Computed values

Calculations on Ga4AlAs2Sb3 (Cm, no. 8) with DFT-r2SCAN yield a unit-cell edge length a of 13.94 Å, a unit-cell parameter b of 4.212 Å and a c of 10.32 Å.
With DFT-HSE06, we obtain for chalcopyrite BeGeAs2 a volume of 19.7 Å3/atom.
Calculations on the point defect Hf_Ti in anti-rutile Ti2N (dopant: Hf, 6.25%) with optB88-vdW yield an electronic DOS in a window of about ±0.4 eV centered on the Fermi energy of 0.534 states/eV per atom.
Calculations on YAgSSe (P21, no. 4) with optPBE-vdW yield a transverse sound velocity v_t of the polycrystalline aggregate of 2.270 km s⁻¹ and a Debye temperature Θ_D from the average sound velocity of 263.0 K.
Calculations on the neutral point defect H_i in Ba4Ga (I4/m, no. 87) (25 atoms/cell) with DFT-r2SCAN yield an electronic DOS in a window of about ±0.4 eV centered on the Fermi energy of 0.930 states/eV per atom.
With HSE12s+SOC, we obtain for a SrGeN2(001) slab (P21/c, no. 14) (d_slab = 5.2 Å) a calculated minimum direct energy gap of 2.389 eV.
With PBEsol+DMFT, we obtain for TiSi2NbC4 (P3m1, no. 156) a largest screened d-shell local moment in the paramagnetic phase of 0.106 μB and a max. instantaneous d moment of 1.627 μB.
Calculations on a HfZrSbAs(11-20) slab (P-3m1, no. 164) (d_slab = 7.7 Å) with DFT-PBEsol yield a surface energy σ of 1.57 J/m².
Calculations on a (010)-oriented film of HfZr3Nb (~14 Å thick, indexed on the ordered crystal's axes, outermost Zr replaced by Ta) with HSE03 yield an electronic DOS in a window of about ±0.2 eV centered on the Fermi energy of 1.056 states/eV per atom.
Calculations on a (100)-oriented film of PdCu3 (thickness ~7 Å, Li replacing the outermost Cu atoms) with DFT-HSE06 yield a calculated band gap E_g of 0.00 eV.
Calculations on the (010) surface of Na3SbCo2O6 (C2/m) (4.5 Å film) with DFT-PBEsol yield a vacuum work function of 3.31 eV.
Calculations on a V7Fe6(10-11) slab (R-3m, no. 166) (d_slab = 4.0 Å) with PBEsol+SOC (remark: doubtful) yield a surface energy σ of 3.35 J/m².
Calculations on In2AlGa3As4Sb2 (P1, no. 1) with DFT-HSE06 yield a hole effective mass (harmonic mean over directions) of 0.122 m_0 and a mixing energy relative to InAl2As2Sb and InGa2As2Sb in the Cm structure of -1.897 meV/atom.
With DFT-PBEsol, we obtain for ScFe2GeC (Cmcm, no. 63) (remark: doubtful: it relaxed to a cell whose proportions differ from the given one's by over 8%) a magnetization M of 0.12 μB per atom.
With MACE-MPA-0 (machine-learned potential), we obtain for Pd3Au4 (Immm) an E_f of -0.08 eV/atom.
With PET-MAD-S 1.6 (machine-learned potential), we obtain for Zr substituting for W (site 1 of 2) in TaW2MoP4 (P3m1) (1 in 8) a substitution energy of -1.91 eV.
Calculations on Hg substituting for Au in Rb3AuSn4 (Pmmn) (1 in 4) with DFT-HSE06 yield a calculated energy separation between the highest filled and lowest empty states of 0.000 eV.
Calculations on KRhSeS (C2/m, no. 12) with DFT-HSE06 yield a calculated band gap E_g of 1.97 eV.
Calculations on FeAl6 (Cmcm, no. 63) with HISS yield an electronic DOS in a window of about ±0.4 eV centered on the Fermi energy of 0.230 states/eV per atom.
With DFT-HSE06, we obtain for the (10-10) surface of Ru2CoAl3 (P-3m1) (10.8 Å film) a calculated band gap E_g of 0.00 eV.
With r²SCAN+rVV10, we obtain for a RhTaO4(001) slab (P2/c, no. 13) (d_slab = 5.1 Å) an electron affinity (EA) of 5.41 eV.
With DFT-HSE06, we obtain for a Cs2AgAuTe2(11-20) slab (P-6m2, no. 187) (d_slab = 9.5 Å) an electron affinity (EA) of 1.96 eV.
Calculations on a RuCoCu2Al6(11-20) slab (P3m1, no. 156) (d_slab = 8.2 Å) with SCAN+rVV10 yield an electronic DOS in a window of about ±0.2 eV centered on the Fermi energy of 0.467 states/eV per atom.
With DFT-r2SCAN, we obtain for Zr8N2O (C2/m, no. 12) an E_f of -1.31 eV/atom.
Calculations on a Pb5S4Te(100) slab (Immm, no. 71) (d_slab = 8.5 Å) with DFT-r2SCAN yield an ionization potential of 4.26 eV.
With DFT-r2SCAN, we obtain for the neutral point defect H_i in La4Ge3 (I-43d, no. 220) (supercell size: 28 atoms, chemical potential limit: La-rich) a formation energy of -0.17 eV.
With DFT (LDA), we obtain for NaSnF2Br (P21/m, no. 11) (remark: doubtful: it includes the strain energy of another functional's geometry) an E_f of -2.20 eV/atom.
With HISS, we obtain for MoNiB2 (P21/m) an electronic DOS in a window of about ±0.4 eV centered on the Fermi energy of 0.192 states/eV per atom.
Calculations on WMo4Al (P-1) with DFT-r2SCAN yield a Debye temperature Θ_D from the average sound velocity of 441.6 K.
With DFT-PBEsol, we obtain for the (11-20) surface of TlMnVCl6 (P312) (9.5 Å film) a surface energy σ of 0.20 J/m².
With HISS, we obtain for a Mg3S2Se(010) slab (Cc, no. 9) (d_slab = 18.3 Å) a calculated band gap E_g of 4.43 eV.
Calculations on Ba3Pd2Cu2 (C2/m, no. 12) with DFT-PBEsol yield a volume of 26.8 Å3/atom.